## Co on V(110) in pseudomorphic registry
r2SCAN+rVV10 results
remark: this method missed its lab check on wetting; the slab's magnetism may be an artefact
overlayer-to-subsurface energy difference per atom, E_sub − E_surf, for the first ML capped by one substrate layer: 0.32 eV

## W on Re(0001) in pseudomorphic registry
rev-vdW-DF2 results
remark: the same calculation in r2SCAN+rVV10 missed its lab check on wetting; a layer relaxed to another structure in this method
overlayer-to-subsurface energy difference per atom, E_sub − E_surf, for the first ML capped by one substrate layer: 0.20 eV